Calculated properties

* MoCr7(12-32) slab (R-3m, rhombohedral): r²SCAN work function 4.0 eV
* Ti5Si4 (Pnma), (120) surface: GGA-PBEsol work function 4.0 eV
* NiPdGe (Pnma), (112) surface, no spin: r²SCAN work function 4.9 eV
* KSn3Te4(110) slab (Cmmm, orthorhombic): GGA-PBEsol work function 3.0 eV
* CaLa2Bi2(201) slab (P4/mbm, tetragonal): r2SCAN+rVV10 work function 3.2 eV
* Y3SnN2(10-12) slab (P63/mmc, hexagonal): r²SCAN work function 3.1 eV
* B2 MnNi(210) slab (Pm-3m, cubic): r²SCAN work function 4.2 eV
* YWC2(101) slab (Pnma, orthorhombic): r²SCAN work function 2.7 eV
* ZrMoN2(10-11) slab (P63/mmc, hexagonal): r²SCAN work function 3.0 eV
* Ga(111) slab (Fm-3m, cubic): r²SCAN work function 4.1 eV; vs measured: Ga (α-Ga, Cmce): work function = 4.35 eV
* HfNbN2(210) slab (P4/mmm, tetragonal): r²SCAN work function 2.8 eV
* Pr2MgSi2(110) slab (P4/mbm, tetragonal): r²SCAN work function 3.1 eV